At the AMSET without the carriers' screening of phonons (r2SCAN's bands fitted to HSE06's, with spin-orbit coupling) level, Ba2ZnAs2 (space group Ibam) shows a fraction of electron scattering due to polar phonons in the pure crystal at 600 K of 98 %, an n-type power factor anisotropy at 600 K (AMSET, best-axis peak over worst-axis value at the same doping) of 2.0, a (S²σ)_max along the best-performing axis (n-type, T = 600 K, AMSET) of 14.9 μW/(cm K²), an electrical conductivity at an electron concentration of 10¹⁹ cm⁻³ and 600 K (AMSET) of 19 S/cm and an electron drift mobility μ computed using AMSET at a carrier density of 10¹⁹ cm⁻³ and 600 K of 12 cm²/(V s).
At the AMSET without the carriers' screening of phonons (r2SCAN's bands fitted to HSE06's, with spin-orbit coupling) level, tetragonal Cu2GaAlTe4 (space group I-4) (temperature: 600, bands: hse06, carriers: electrons, doping: 19) shows a fraction of electron scattering due to polar phonons in the pure crystal at 600 K of 82 %, a polar optical phonon scattering rate of electrons in the pure crystal at 600 K of 32.5 per ps, an electrical conductivity at an electron concentration of 10¹⁹ cm⁻³ and 600 K (AMSET) of 136 S/cm and an n-type Seebeck coefficient S (10¹⁹ cm⁻³, 600 K, AMSET) of -309 uV/K.
At the AMSET without the carriers' screening of phonons (r2SCAN's bands fitted to HSE06's, with spin-orbit coupling) level, BaSe2S (space group P-421m) shows a fraction of electron scattering due to polar phonons in the pure crystal at 600 K of 98 %, an n-type power factor anisotropy at 600 K (AMSET, best-axis peak over worst-axis value at the same doping) of 1.6, a (S²σ)_max along the best-performing axis (n-type, T = 600 K, AMSET) of 4.8 μW/(cm K²), an electrical conductivity at an electron concentration of 10¹⁹ cm⁻³ and 600 K (AMSET) of 15 S/cm and an electron drift mobility μ computed using AMSET at a carrier density of 10¹⁹ cm⁻³ and 600 K of 9 cm²/(V s).
According to AMSET without the carriers' screening of phonons (r2SCAN's bands fitted to HSE06's, with spin-orbit coupling), orthorhombic ZnBe2S3 (space group Fdd2) has a fraction of electron scattering due to polar phonons in the pure crystal at 600 K of 97 %, an n-type power factor anisotropy at 600 K (AMSET, best-axis peak over worst-axis value at the same doping) of 1.2, a (S²σ)_max along the best-performing axis (n-type, T = 600 K, AMSET) of 14.7 μW/(cm K²), an electrical conductivity at an electron concentration of 10¹⁹ cm⁻³ and 600 K (AMSET) of 50 S/cm and an electron drift mobility μ computed using AMSET at a carrier density of 10¹⁹ cm⁻³ and 600 K of 31 cm²/(V s).
At the AMSET without the carriers' screening of phonons (r2SCAN's bands fitted to HSE06's, with spin-orbit coupling) level, cubic IrSbTe (space group P213) shows a fraction of electron scattering due to polar phonons in the pure crystal at 600 K of 98 %, an n-type power factor anisotropy at 600 K (AMSET, best-axis peak over worst-axis value at the same doping) of 1.0, a (S²σ)_max along the best-performing axis (n-type, T = 600 K, AMSET) of 26.4 μW/(cm K²), an electrical conductivity at an electron concentration of 10¹⁹ cm⁻³ and 600 K (AMSET) of 54 S/cm and an electron drift mobility μ computed using AMSET at a carrier density of 10¹⁹ cm⁻³ and 600 K of 34 cm²/(V s).
At the AMSET without the carriers' screening of phonons (r2SCAN's bands fitted to HSE06's, with spin-orbit coupling) level, alpha-germanium monoselenide (space group Pnma) shows a fraction of electron scattering due to polar phonons in the pure crystal at 600 K of 73 %, an n-type power factor anisotropy at 600 K (AMSET, best-axis peak over worst-axis value at the same doping) of 2.5, a (S²σ)_max along the best-performing axis (n-type, T = 600 K, AMSET) of 66.9 μW/(cm K²), an electrical conductivity at an electron concentration of 10¹⁹ cm⁻³ and 600 K (AMSET) of 77 S/cm and an electron drift mobility μ computed using AMSET at a carrier density of 10¹⁹ cm⁻³ and 600 K of 48 cm²/(V s).
According to AMSET without the carriers' screening of phonons (r2SCAN's bands fitted to HSE06's, with spin-orbit coupling), tetragonal KInTe2 (space group I4/mcm) has a fraction of electron scattering due to polar phonons in the pure crystal at 600 K of 99 %, an n-type power factor anisotropy at 600 K (AMSET, best-axis peak over worst-axis value at the same doping) of 3.3, a (S²σ)_max along the best-performing axis (n-type, T = 600 K, AMSET) of 14.8 μW/(cm K²), an electrical conductivity at an electron concentration of 10¹⁹ cm⁻³ and 600 K (AMSET) of 52 S/cm and an electron drift mobility μ computed using AMSET at a carrier density of 10¹⁹ cm⁻³ and 600 K of 32 cm²/(V s).
At the AMSET without the carriers' screening of phonons (r2SCAN's bands fitted to HSE06's, with spin-orbit coupling) level, hexagonal K3P (tripotassium phosphide) (space group P63/mmc) shows a fraction of electron scattering due to polar phonons in the pure crystal at 600 K of 99 %, an n-type power factor anisotropy at 600 K (AMSET, best-axis peak over worst-axis value at the same doping) of 1.4, a (S²σ)_max along the best-performing axis (n-type, T = 600 K, AMSET) of 3.1 μW/(cm K²), an electrical conductivity at an electron concentration of 10¹⁹ cm⁻³ and 600 K (AMSET) of 53 S/cm and an electron drift mobility μ computed using AMSET at a carrier density of 10¹⁹ cm⁻³ and 600 K of 33 cm²/(V s).
According to AMSET without the carriers' screening of phonons (r2SCAN's bands fitted to HSE06's, with spin-orbit coupling), orthorhombic LiAlSe2 (lithium aluminum diselenide) (space group Pna21) has a fraction of electron scattering due to polar phonons in the pure crystal at 600 K of 94 %, an n-type power factor anisotropy at 600 K (AMSET, best-axis peak over worst-axis value at the same doping) of 2.6, a (S²σ)_max along the best-performing axis (n-type, T = 600 K, AMSET) of 10.1 μW/(cm K²), an electrical conductivity at an electron concentration of 10¹⁹ cm⁻³ and 600 K (AMSET) of 43 S/cm and an electron drift mobility μ computed using AMSET at a carrier density of 10¹⁹ cm⁻³ and 600 K of 27 cm²/(V s).
According to AMSET without the carriers' screening of phonons (r2SCAN's bands fitted to HSE06's, with spin-orbit coupling), Na3As-type tripotassium antimonide has a fraction of electron scattering due to polar phonons in the pure crystal at 600 K of 99 %, an n-type power factor anisotropy at 600 K (AMSET, best-axis peak over worst-axis value at the same doping) of 1.4, a (S²σ)_max along the best-performing axis (n-type, T = 600 K, AMSET) of 3.0 μW/(cm K²), an electrical conductivity at an electron concentration of 10¹⁹ cm⁻³ and 600 K (AMSET) of 64 S/cm and an electron drift mobility μ computed using AMSET at a carrier density of 10¹⁹ cm⁻³ and 600 K of 40 cm²/(V s).
According to AMSET without the carriers' screening of phonons (r2SCAN's bands fitted to HSE06's, with spin-orbit coupling), monoclinic Hg2CdS3 (space group Cc) has a fraction of electron scattering due to polar phonons in the pure crystal at 600 K of 95 %, an n-type power factor anisotropy at 600 K (AMSET, best-axis peak over worst-axis value at the same doping) of 1.0, a (S²σ)_max along the best-performing axis (n-type, T = 600 K, AMSET) of 3.2 μW/(cm K²), an electrical conductivity at an electron concentration of 10¹⁹ cm⁻³ and 600 K (AMSET) of 200 S/cm and an electron drift mobility μ computed using AMSET at a carrier density of 10¹⁹ cm⁻³ and 600 K of 125 cm²/(V s).
At the AMSET without the carriers' screening of phonons (r2SCAN's bands fitted to HSE06's, with spin-orbit coupling) level, Cd2SeS (space group P3m1) shows a fraction of electron scattering due to polar phonons in the pure crystal at 600 K of 96 %, an n-type power factor anisotropy at 600 K (AMSET, best-axis peak over worst-axis value at the same doping) of 1.1, a (S²σ)_max along the best-performing axis (n-type, T = 600 K, AMSET) of 3.7 μW/(cm K²), an electrical conductivity at an electron concentration of 10¹⁹ cm⁻³ and 600 K (AMSET) of 133 S/cm and an electron drift mobility μ computed using AMSET at a carrier density of 10¹⁹ cm⁻³ and 600 K of 83 cm²/(V s).